Simulation summary

According to evGW0@r²SCAN, a 2D slab of Pb$_{2}$SeTe has a calculated smallest valence-to-conduction band gap at the same k-point of 1.882 eV.